Calculated properties

Crystal & Symmetry & Theory & Result \\
\hline
CaFeRuB2 (calcium iron ruthenium boride) & I-4m2 & r²SCAN & electric field gradient (EFG) V_zz at ruthenium nuclei 10.8 ×10²¹ V/m²; electric field gradient asymmetry η at the ruthenium nucleus 0.00; unsigned quadrupole coupling constant (QCC) of Ru 121 MHz; maximum ruthenium nuclear quadrupole resonance (NQR) frequency 36.2 MHz; electric field gradient (EFG) V_zz at boron nuclei 1.52 ×10²¹ V/m²; electric field gradient asymmetry η at the boron nucleus 0.23 \\
Ta3Fe & P21/m & r²SCAN & electric field gradient (EFG) V_zz at iron nuclei 5.21 ×10²¹ V/m²; electric field gradient asymmetry η at the iron nucleus 0.05 \\